First-principles data

Crystal; Space group; System; measured; Functional; Computed Eg [eV]
tin monosulfide; -; 2D form, at the lattice parameters of SnSe; -; HSE06 hybrid DFT; 2.03
2H-SiC; P63mc; started as wurtzite; band gap = 3.33 eV (2H); DFT (PBEsol); 2.15